Simulation summary

wurtzite AlN doped with 8.33% In on the cation sites, (0001) thin film, -2% epitaxial strain, one Al44In4N48 SQS supercell, lowest unconstrained path found for ferroelectric switching of 48 f.u. | HSE06 on r²SCAN+rVV10 geometries | computed band gap (at the transition state): 4.38 eV